DFT results

compound  space group  case  lab value  method  remark  result
Zn2Si2SbAs3  C2, monoclinic  Sn incorporated on the Sb sublattice (SnSb)  -  r2SCAN, against HSE06's band edges  -  deepest defect level measured from the nearest band edge 0.44 eV; acceptor level position above Ev 0.44 eV; defect capture barrier Eb (classical) 1.48 eV; E_peak of the acceptor emission 0.83 eV
GaBe2CuTe4  I-42m, tetragonal  -  -  HSE06+D3  -  calculated bandgap energy 1.53 eV
AlZnAsSe  R3m, rhombohedral  -  -  hybrid DFT (HSE06)  -  calculated bandgap energy 2.43 eV
CrAgP2Se6  C2/c, monoclinic  -  -  r2SCAN+rVV10  -  bulk modulus B0 31 GPa
CaY2O4  Fd-3m  -  -  r2SCAN+rVV10  -  ΔEf -3.68 eV/atom
CdZrAs2O8 (10-1) surface  C2/m, monoclinic  against: Si  -  band alignment (HSE06, as a correction to r2SCAN+rVV10)  about 1.0 eV more on a face of like energy  minimum band offset relative to silicon (HSE06) 0.60 eV
Ag2MoO4  Fd-3m  -  density = 6.179 g/cm³ (spinel (H1_1))  r2SCAN+rVV10  -  mass density 6.32 g/cm3; energy relative to competing phases -16 meV per atom; cohesive energy 4.70 eV/atom
Zr4Sb2O11  C2/c, monoclinic  -  -  hybrid DFT (HSE06)  -  calculated bandgap energy 4.53 eV